1. thermal ALD of Mo on Mo(110) from Mo(PhMe)2, then CH3CH2OH, doses: 10 Pa for 2 s then 100 Pa for 10 s, with 5 s purges: a mean-field microkinetic model on optB88-vdW//rev-vdW-DF2 (worse than guessing on published processes) (remark: this model missed its lab check; the model has no sink for the precursor's carbon, so any that stays limits growth; no growth of Mo, with solid C favoured; that may be false, as this functional puts deposition too far uphill) net Mo growth per cycle (100 °C) 0.00 atoms/nm², net Mo growth per cycle (200 °C) 0.00 atoms/nm², net Mo growth per cycle (300 °C) 0.00 atoms/nm², net Mo growth per cycle (400 °C) 0.00 atoms/nm²